rhombohedral Ba₈Ir₄Cu₃Au (R3m)
functional: DFT-r2SCAN
calculated density: 6.455 g/cm³
⟨d_NN⟩: 2.885 Å
a: 8.896 Å
unit cell dimension c: 25.39 Å
average nearest-neighbor distance around Cu (CN = 3): 2.527 Å
average nearest-neighbor distance around Au (CN = 3): 2.698 Å

orthorhombic Hf₃Co₆B₃SiGe₂ (Fmm2)
functional: DFT-r2SCAN
calculated density: 10.24 g/cm³
⟨d_NN⟩: 2.207 Å
a: 5.089 Å
b: 15.27 Å
unit cell dimension c: 9.139 Å
average nearest-neighbor distance around Si (CN = 5): 2.219 Å

Li3Ce2C4O12F (P63/mmc)
functional: DFT-PBEsol
calculated density: 3.894 g/cm³
⟨d_NN⟩: 1.534 Å
a: 4.984 Å
unit cell dimension c: 22.20 Å
average nearest-neighbor distance around Li (CN = 6): 2.378 Å

monoclinic Cu₂GaBSe₃S (Pm)
functional: DFT-r2SCAN
calculated density: 5.313 g/cm³
⟨d_NN⟩: 2.141 Å
a: 6.371 Å
b: 7.594 Å
unit cell dimension c: 6.457 Å
angle between the a and c axes of the conventional cell: 107.5 °

orthorhombic Mg₂Zr₂PdPt₃ (Imm2)
functional: DFT-r2SCAN
calculated density: 10.74 g/cm³
⟨d_NN⟩: 2.692 Å
a: 4.368 Å
b: 17.29 Å
unit cell dimension c: 7.558 Å
average nearest-neighbor distance around Pd (CN = 11): 2.825 Å

orthorhombic Pd₁₀Au₂In₃Bi (Pmmm)
functional: DFT-r2SCAN
calculated density: 12.51 g/cm³
⟨d_NN⟩: 2.835 Å
a: 5.786 Å
b: 5.837 Å
unit cell dimension c: 7.904 Å
average nearest-neighbor distance around In (CN = 12): 2.862 Å

orthorhombic Sc₅SbAs₃S (Imm2)
functional: DFT-r2SCAN
calculated density: 4.755 g/cm³
⟨d_NN⟩: 2.716 Å
a: 3.890 Å
b: 5.540 Å
unit cell dimension c: 19.55 Å
average nearest-neighbor distance around As (CN = 6): 2.737 Å

monoclinic Fe₂AsPSe₂ (P2₁)
functional: DFT-HSE06
calculated density: 7.041 g/cm³
⟨d_NN⟩: 2.295 Å
a: 5.749 Å
b: 5.765 Å
unit cell dimension c: 5.804 Å
angle between the a and c axes of the conventional cell: 113.0 °

Pt4Bi3SbSe4 (Cm)
functional: DFT-r2SCAN
calculated density: 10.85 g/cm³
⟨d_NN⟩: 2.635 Å
a: 10.57 Å
b: 8.244 Å
unit cell dimension c: 8.302 Å
angle between the a and c axes of the conventional cell: 128.7 °

monoclinic Sc₂BiSbSe₆ (Cm)
functional: r²SCAN+D3(BJ)
calculated density: 5.743 g/cm³
⟨d_NN⟩: 2.710 Å
a: 19.22 Å
b: 3.956 Å
unit cell dimension c: 6.853 Å
angle between the a and c axes of the conventional cell: 96.86 °

monoclinic PdPt₃S₈ (C2/m)
functional: DFT-r2SCAN
calculated density: 7.290 g/cm³
⟨d_NN⟩: 2.390 Å
a: 10.57 Å
b: 7.354 Å
unit cell dimension c: 7.668 Å
angle between the a and c axes of the conventional cell: 133.6 °

triclinic ordered Cs₀.₅K₀.₃₇₅Rb₀.₁₂₅CdSb₀.₅As₀.₅ (P1)
functional: DFT-HSE06
calculated density: 5.021 g/cm³
⟨d_NN⟩: 3.095 Å
a: 9.523 Å
b: 9.524 Å
unit cell dimension c: 10.02 Å
average nearest-neighbor distance around Rb (CN = 8): 3.697 Å

MnCr2Co6Ge3 (C2/m)
functional: DFT-PBEsol
calculated density: 8.820 g/cm³
⟨d_NN⟩: 2.456 Å
a: 8.121 Å
b: 5.568 Å
unit cell dimension c: 6.306 Å
angle between the a and c axes of the conventional cell: 105.3 °

Sr2Zn2HgAl (P-6m2)
functional: DFT-r2SCAN
calculated density: 5.569 g/cm³
⟨d_NN⟩: 2.928 Å
a: 4.645 Å
unit cell dimension c: 8.513 Å
average nearest-neighbor distance around Zn (CN = 3): 2.682 Å
average nearest-neighbor distance around Hg (CN = 3): 2.682 Å

tetragonal ordered ScAs₀.₃₇₅P₀.₁₂₅Sb₀.₅ (I4/mmm)
functional: DFT-r2SCAN
calculated density: 5.009 g/cm³
⟨d_NN⟩: 2.823 Å
a: 8.022 Å
unit cell dimension c: 11.36 Å
average nearest-neighbor distance around As (CN = 6): 2.849 Å
average nearest-neighbor distance around P (CN = 6): 2.803 Å

monoclinic Sn₄Pb₃GeSe₂Te₆ (Pm)
functional: DFT-PBEsol
calculated density: 7.189 g/cm³
⟨d_NN⟩: 2.993 Å
a: 7.694 Å
b: 4.389 Å
unit cell dimension c: 14.56 Å
angle between the a and c axes of the conventional cell: 100.4 °

Lu3InS2O4 (P1)
functional: DFT-r2SCAN
calculated density: 7.463 g/cm³
⟨d_NN⟩: 2.211 Å
a: 6.536 Å
b: 6.834 Å
unit cell dimension c: 7.683 Å
average nearest-neighbor distance around O (CN = 4): 2.293 Å

cubic UW₃N₈ (Pm3̄m)
functional: DFT-r2SCAN
remark: doubtful
calculated density: 12.07 g/cm³

monoclinic LaY₂In₃Se₆ (C2/m)
functional: DFT-r2SCAN
calculated density: 5.289 g/cm³
⟨d_NN⟩: 2.983 Å
a: 7.316 Å
b: 12.66 Å
unit cell dimension c: 8.070 Å
angle between the a and c axes of the conventional cell: 107.5 °

orthorhombic K₂TeI₂Br₂ (Fmmm)
functional: DFT-HSE06
calculated density: 3.583 g/cm³
⟨d_NN⟩: 3.015 Å
a: 8.964 Å
b: 10.49 Å
unit cell dimension c: 12.21 Å
mean I NN distance: 2.952 Å

orthorhombic ordered Ba₀.₅Sr₁.₅Ir₄CuSb₃ (Fmm2)
functional: DFT-r2SCAN
calculated density: 10.96 g/cm³
⟨d_NN⟩: 2.754 Å
a: 8.765 Å
b: 8.794 Å
unit cell dimension c: 21.98 Å
average nearest-neighbor distance around Sr (CN = 16): 3.436 Å

orthorhombic NiPdGe₂ (Pmn2₁)
functional: DFT-r2SCAN
calculated density: 8.707 g/cm³
⟨d_NN⟩: 2.412 Å
average nearest-neighbor distance around Ni (CN = 10): 2.652 Å
average nearest-neighbor distance around Pd (CN = 10): 2.665 Å

tetragonal Zr₈Cu₂GaPd (P422)
functional: DFT-r2SCAN
calculated density: 7.272 g/cm³
⟨d_NN⟩: 2.757 Å
a: 6.779 Å
unit cell dimension c: 5.133 Å
average nearest-neighbor distance around Ga (CN = 2): 2.566 Å
average nearest-neighbor distance around Pd (CN = 2): 2.566 Å

triclinic Al₃In₃PAs₅ (P1)
functional: DFT-HSE06
calculated density: 4.602 g/cm³
⟨d_NN⟩: 2.471 Å
a: 7.138 Å
b: 7.138 Å
unit cell dimension c: 7.934 Å
average nearest-neighbor distance around In (CN = 4): 2.612 Å